Computed values

Formula, System, Functional, Remark, Lower limit of log10 of the uptake rate on oxidised Ru over that on SiO2 (250 °C), Lower limit of log10 of the uptake rate on oxidised Ru over that on SiO2 (350 °C), Upper limit of log10 of the uptake rate on oxidised Ru over that on SiO2 (250 °C), Upper limit of log10 of the uptake rate on oxidised Ru over that on SiO2 (350 °C)
"disordered RuO2 layer on Ru(0001), with 3.8 OH per nm² (a model of ruthenium's native oxide) versus amorphous SiO2 with 4.1 OH per nm²", "initial uptake of tricarbonyl(trimethylenemethane)ruthenium with no inhibitor, P_prec = 10 Pa", transition-state theory on optB88-vdW//r2SCAN+rVV10 (no better than guessing on published processes), "r2SCAN+rVV10 missed its lab check on sticking probabilities; first steps on ideal surfaces, not a film's selectivity; one patch of a glass that a learned potential made; the limits are for a further step that takes 1 s or no time; the reference surface relaxed to a lower form; the slab has a lower form; this approach missed its lab check on selectivity; uptake on oxidised Ru may be too low", -0.9, -2.7, 3.1, 4.7